DFT results

The 36 In atoms in amorphous In-Ga-Zn oxide (In:Ga:Zn = 3:2:1) (defect-free, quenched sample 4) was studied in r²SCAN (remark: not checked against measurements; a learned potential made the glass), where its standard deviation over atoms of the initial-state In 1s shift equals 0.32 eV, its lowest initial-state In 1s binding-energy shift (relative to their mean) equals -0.68 eV and its highest initial-state In 1s binding-energy shift (relative to their mean) equals 0.83 eV.
The 72 In atoms in In₂O₃ (amorphous) (defect-free, melt-quenched sample 7) was studied in r²SCAN (remark: not checked against measurements; a learned potential made the glass), where its standard deviation over atoms of the initial-state In 1s shift equals 0.28 eV, its lowest initial-state In 1s binding-energy shift (relative to their mean) equals -0.72 eV and its highest initial-state In 1s binding-energy shift (relative to their mean) equals 0.50 eV.